Relaxed structures from a DFT study of interstitial Au in HfZrO4 (P-1)

They can include metastable forms and reference structures, such as a clean host or a free molecule. Learned potentials proposed many of the starting structures, and made any amorphous part.

A periodic cell (AuHf12O48Zr12, charge -3), relaxed in DD-RSH-CAM with forces of up to 0.16 eV/Å left:
73
Lattice="-6.0065 5.1987 -5.2178 -6.0416 -5.2094 -5.2139 -3.3502 0.0228 10.493" pbc="T T T"
O -8.595 -0.952 -7.014
Zr -10.208 0.231 -6.653
Hf -7.332 -2.42 -6.335
Hf -7.315 2.839 -6.311
O -8.995 1.688 -5.908
O -10.847 -1.304 -5.294
O -6.246 -3.884 -5.083
O -6.247 1.271 -5.08
O -11.324 1.278 -5.048
O -8.09 -1.739 -4.409
O -8.094 3.52 -4.421
Hf -9.773 -2.897 -4.109
Hf -9.78 2.421 -4.103
Hf -4.704 -2.884 -4.045
Zr -6.927 -0.219 -3.71
Zr -11.706 -0.242 -3.629
O -8.622 0.883 -3.366
O -5.391 -1.36 -2.735
O -5.314 3.863 -2.709
O -10.302 -1.441 -2.621
O -5.786 1.348 -2.494
O -5.826 -3.897 -2.429
O -10.873 1.31 -2.423
O -2.558 -0.96 -1.895
O -12.659 -0.81 -1.805
O -7.594 -0.796 -1.785
O -7.633 4.286 -1.791
Zr -4.197 0.191 -1.571
Zr -14.34 0.33 -1.545
Zr -9.326 0.214 -1.418
Hf -6.536 -2.382 -1.072
Hf -6.422 2.794 -1.067
O -8.312 -3.296 -0.901
O -8.154 1.746 -0.799
O -2.993 1.66 -0.779
O -4.89 -1.288 -0.162
O -13.05 1.231 -0.226
O -10.051 -1.278 -0.051
O -5.296 1.232 0.079
O -10.398 1.195 0.204
O -12.394 -1.658 0.826
O -7.217 -1.667 0.76
O -6.994 3.217 0.885
Hf -8.928 2.376 1.094
Hf -8.924 -2.75 1.164
Zr -6.03 -0.184 1.501
Zr -0.878 -0.218 1.543
Zr -11.213 -0.184 1.559
O -7.812 0.828 1.799
O -2.586 0.848 1.836
O -12.778 1.037 2.149
O -4.521 -1.341 2.409
O -9.688 -1.276 2.532
O -9.61 3.775 2.558
O -10.142 -3.869 2.747
O -4.964 1.352 2.665
O -10.057 1.348 2.808
O -7.691 -3.056 2.919
O -6.726 -0.713 3.443
Zr -8.488 0.25 3.731
Zr -3.459 0.155 3.759
Hf -5.938 -2.491 4.088
Hf -5.542 2.811 4.136
O -7.368 1.832 4.403
O -4.297 -1.445 4.975
O -9.157 -1.245 5.119
O -9.145 3.989 5.17
O -4.712 1.321 5.282
O -6.504 -1.676 5.964
Au -2.134 -0.004 6.12
Hf -8.019 2.425 6.336
Zr -5.079 -0.225 6.666
O -6.854 0.912 7.049

A periodic cell (AuHf12O48Zr12, charge -3, net moment 2 μB), relaxed in DD-RSH-CAM with forces of up to 0.19 eV/Å left:
73
Lattice="-6.0065 5.1987 -5.2178 -6.0416 -5.2094 -5.2139 -3.3502 0.0228 10.493" pbc="T T T"
O -8.575 -0.865 -7.043
Zr -10.265 0.202 -6.7
Hf -7.615 -2.511 -6.384
Hf -7.321 2.786 -6.3
O -9.112 1.754 -6.019
O -10.93 -1.289 -5.32
O -6.42 1.303 -5.16
O -6.237 -4.038 -5.031
O -11.371 1.269 -5.04
O -8.228 -1.704 -4.457
O -8.13 3.511 -4.41
Hf -9.805 2.397 -4.098
Hf -9.829 -2.867 -4.017
Zr -6.864 -0.264 -3.758
Zr -12.057 -0.216 -3.668
O -8.612 0.903 -3.389
O -5.43 -1.52 -2.656
O -10.501 -1.347 -2.689
O -5.375 3.824 -2.693
O -5.841 -3.941 -2.419
O -5.824 1.315 -2.447
O -10.913 1.371 -2.441
O -7.684 -0.932 -1.833
O -12.725 -0.799 -1.783
O -2.452 -0.85 -1.782
O -7.67 4.26 -1.757
Zr -4.15 0.256 -1.568
Zr -9.332 0.218 -1.512
Zr -14.46 0.192 -1.406
Hf -6.464 -2.391 -1.051
Hf -6.44 2.782 -1.052
O -8.138 -3.521 -0.689
O -8.151 1.696 -0.741
O -2.937 1.418 -0.399
O -10.02 -1.256 -0.117
O -4.915 -1.256 -0.069
O -10.444 1.243 0.128
O -5.379 1.313 0.187
O -12.388 -1.601 0.727
O -7.231 -1.675 0.79
O -7.192 3.481 0.847
Hf -8.906 -2.786 1.148
Hf -8.919 2.379 1.145
Zr -11.169 -0.198 1.523
Zr -0.911 -0.252 1.571
Zr -6.025 -0.224 1.561
O -7.742 0.871 1.843
O -7.717 -4.301 1.864
O -12.953 0.792 1.877
O -2.546 0.944 2.031
O -9.661 -1.318 2.444
O -4.448 -1.321 2.549
O -9.444 3.815 2.615
O -10.109 1.36 2.722
O -9.906 -3.842 2.849
O -4.918 1.32 2.806
O -6.821 -0.978 3.374
Zr -8.551 0.192 3.72
Zr -3.326 0.228 3.805
Hf -5.576 -2.378 4.231
Hf -5.583 2.846 4.154
O -7.386 1.946 4.299
O -7.288 -3.496 4.493
O -9.37 -1.428 5.017
O -3.952 -1.27 5.181
O -9.137 3.924 5.207
O -4.404 1.369 5.407
Au -7.356 -0.133 6.064
O -6.149 -2.07 6.198
Hf -8.072 -2.894 6.377
Hf -7.96 2.392 6.366
Zr -4.964 -0.124 6.909
O -6.452 1.778 7.741

A periodic cell (AuHf12O48Zr12, charge -2, atomic moments summing to 0.8 μB), relaxed in r2SCAN with forces of up to 0.10 eV/Å left:
73
Lattice="-6.0065 5.1987 -5.2178 -6.0416 -5.2094 -5.2139 -3.3502 0.0228 10.493" pbc="T T T"
O -8.549 -0.892 -6.979
Zr -10.267 0.231 -6.689
Hf -7.359 -2.412 -6.316
Hf -7.354 2.82 -6.316
O -9.064 1.744 -6.004
O -10.915 -1.25 -5.303
O -6.323 -3.893 -5.103
O -6.272 1.294 -5.108
O -11.397 1.362 -5.081
O -8.119 -1.742 -4.397
O -8.108 3.493 -4.443
Hf -9.857 -2.795 -4.13
Hf -4.733 -2.848 -4.069
Hf -9.807 2.418 -4.127
Zr -6.935 -0.2 -3.723
Zr -11.926 -0.087 -3.544
O -8.637 0.894 -3.437
O -10.391 -1.35 -2.653
O -5.354 -1.34 -2.721
O -5.306 3.877 -2.721
O -5.87 -3.857 -2.472
O -5.828 1.397 -2.503
O -10.814 1.375 -2.406
O -7.663 4.272 -1.855
O -2.536 -0.871 -1.825
O -7.581 -0.761 -1.804
O -12.724 -0.802 -1.71
Zr -4.237 0.234 -1.543
Zr -14.449 0.288 -1.537
Zr -9.334 0.213 -1.445
Hf -6.493 -2.342 -1.109
Hf -6.446 2.818 -1.053
O -8.294 -3.247 -0.967
O -8.187 1.777 -0.775
O -3.058 1.767 -0.829
O -10.049 -1.266 -0.052
O -4.884 -1.253 -0.138
O -5.341 1.26 0.072
O -10.497 1.244 0.19
O -7.269 -1.595 0.686
O -12.392 -1.706 0.851
O -6.984 3.149 0.964
Hf -8.879 -2.817 1.092
Hf -8.951 2.314 1.133
Zr -6.042 -0.198 1.483
Zr -0.9 -0.211 1.501
Zr -11.176 -0.233 1.583
O -2.653 0.878 1.747
O -7.848 0.792 1.806
O -12.865 0.929 1.969
O -7.334 -3.505 2.369
O -4.509 -1.327 2.43
O -9.613 -1.376 2.548
O -9.663 3.736 2.555
O -4.997 1.403 2.677
O -10.097 -3.862 2.751
O -10.09 1.314 2.799
O -6.785 -0.843 3.436
Zr -3.421 0.232 3.652
Zr -8.502 0.228 3.755
Hf -5.768 -2.442 4.105
Hf -5.557 2.828 4.154
O -7.341 1.808 4.403
O -7.257 -3.638 4.757
O -4.242 -1.356 5.022
O -9.152 -1.263 5.149
O -9.136 3.971 5.151
O -4.632 1.343 5.299
Au -2.251 -0.186 5.987
O -6.444 -1.683 6.056
Hf -8.054 2.442 6.337
Zr -5.157 -0.207 6.711
O -6.889 0.91 7.021
